First-principles data

Formula & Symmetry & System & Method & Remark & Isotropic ⁵³Cr hyperfine coupling a [MHz] & Axial ⁵³Cr hyperfine coupling b (A∥ = a + 2b) [MHz] \\
\hline
monoclinic Ga$_2$O$_3$ & - & Cr$_{\mathrm{Ga}}$, charge 0, spin 3/2, on the Ga site with 6 O at a mean 2.00 Å, about Cs symmetry, nucleus: Cr with 6 O at 1.96 to 2.04 Å, part of the defect and with the most spin & r2SCAN on HSE06 geometries & transition-metal guests' couplings missed their lab check; the orbital term is left out, and may be large; in a test radical the isotropic part was over 25% off the all-electron value & 28.0 & -0.71 \\
diamond cubic Si & Fd-3m & Cr on Si's site, charge 0, spin 1, about Td symmetry, nucleus: Cr with 4 Si at 2.44 to 2.45 Å, part of the defect and with the most spin & PBEsol on HSE06 geometries & transition-metal guests' couplings missed their lab check; may be spin-contaminated; the orbital term is left out, and may be large & 10.0 & 0.00 \\